First-principles data

- K2Nb3O5Cl7 (C2/c): r2SCAN conduction-band density-of-states effective mass 6.8 m0, CB effective density of states at 300 K 4.5e+20 cm⁻³, gap to the next-higher conduction band 0.00 eV, valence-band hole effective mass 4.5 m0, hole DOS mass m<sub>dh</sub> 4.9 m0, valence-band effective DOS at 300 K 2.7e+20 cm⁻³
- CrSnSe2 (P1): r2SCAN conduction-band density-of-states effective mass 2.2 m0, CB effective density of states at 300 K 8.2e+19 cm⁻³, energy difference from the first conduction band to the next with the same spin 0.15 eV, valence-band hole effective mass 0.93 m0, hole DOS mass m<sub>dh</sub> 1.3 m0, valence-band effective DOS at 300 K 3.7e+19 cm⁻³
- Ba2NdRuO6 (C2/m): r2SCAN conduction-band density-of-states effective mass 1.6 m0, CB effective density of states at 300 K 4.9e+19 cm⁻³, energy difference from the first conduction band to the next with the same spin 0.45 eV, valence-band hole effective mass 3.5 m0, hole DOS mass m<sub>dh</sub> 4.4 m0, valence-band effective DOS at 300 K 2.3e+20 cm⁻³
- CsNdS2 (P63/mmc): r2SCAN+rVV10 conduction-band density-of-states effective mass 1.2 m0, CB effective density of states at 300 K 3.5e+19 cm⁻³, gap to the next-higher conduction band 0.26 eV, valence-band hole effective mass 1.5 m0, hole DOS mass m<sub>dh</sub> 4.1 m0, valence-band effective DOS at 300 K 2.1e+20 cm⁻³
- Au2 Cs2 Se3 (C2/c): r2SCAN+rVV10 conduction-band density-of-states effective mass 2.3 m0, CB effective density of states at 300 K 9e+19 cm⁻³, gap to the next-higher conduction band 0.59 eV, valence-band hole effective mass 1.7 m0, hole DOS mass m<sub>dh</sub> 5.1 m0, valence-band effective DOS at 300 K 2.9e+20 cm⁻³
- Br1 Cl2 Cu2 Fr1 (P2<sub>1</sub>/m): r2SCAN+rVV10 conduction-band density-of-states effective mass 0.36 m0, CB effective density of states at 300 K 5.4e+18 cm⁻³, gap to the next-higher conduction band 1.74 eV, valence-band hole effective mass 5.5 m0, hole DOS mass m<sub>dh</sub> 4.2 m0, valence-band effective DOS at 300 K 2.1e+20 cm⁻³
- F7 Pa1 Tl3 (Cm): r2SCAN conduction-band density-of-states effective mass 1.6 m0, CB effective density of states at 300 K 5.1e+19 cm⁻³, energy difference from the first conduction band to the next with the same spin 0.45 eV, opposite-spin CB edge relative to the overall CB minimum 0.02 eV, hole DOS mass m<sub>dh</sub> 23 m0, valence-band effective DOS at 300 K 2.7e+21 cm⁻³
- Cs2CeNp3O12 (R-3m): r2SCAN conduction-band density-of-states effective mass 29 m0, CB effective density of states at 300 K 3.9e+21 cm⁻³, energy difference from the first conduction band to the next with the same spin 0.13 eV, opposite-spin CB edge relative to the overall CB minimum 0.01 eV, hole DOS mass m<sub>dh</sub> 22 m0, valence-band effective DOS at 300 K 2.6e+21 cm⁻³